Computed values

Within DFT (r2SCAN), Ga3PSb2 (P3m1) is found to have a lattice constant a of 4.183 Å, a lattice constant c of 10.26 Å, a density of 5.168 g/cm³, a mean distance to the nearest neighbour of 2.504 Å, a shortest distance from Ga to its first shell of neighbours of 2.361 Å and a longest distance from Ga to its first shell of neighbours of 2.657 Å.
Within B3LYP, Al2PSb (P-4m2) (+2% biaxial strain in the (110) plane, other dimensions held) is found to have a calculated smallest direct gap of 1.841 eV.